{"formula": "MoCl3", "sg": "P-31c", "xc": "r2SCAN+U+rVV10 and HSE06", "wavenumber of the highest-lying longitudinal polar phonon [cm⁻¹]": 342}
{"formula": "NdPO4", "sg": "P6_222", "case": "at 300 K", "xc": "r2SCAN meta-GGA", "lattice thermal conductivity κL of an individual 100 nm crystallite along the a axis [W m⁻¹ K⁻¹]": 2.7, "b-axis lattice thermal conductivity of a single 100 nm grain [W m⁻¹ K⁻¹]": 2.7, "κL ∥ c (within one 100 nm grain) [W m⁻¹ K⁻¹]": 4.6}
{"formula": "Al4C2SeS", "sg": "I-4", "xc": "r2SCAN meta-GGA", "percent change in lattice parameter a per 1% change in volume": 0.34, "percent change in lattice parameter c per 1% change in volume": 0.33}
{"formula": "Ba3Ho4O9", "sg": "R32", "xc": "r2SCAN meta-GGA", "ε∞": 3.93, "refr. index": 1.98, "n_max − n_min": 0.029, "R (below Eg)": 0.108, "αe [Å³ per formula unit]": 31.6, "wavenumber of the highest-lying longitudinal polar phonon [cm⁻¹]": 679}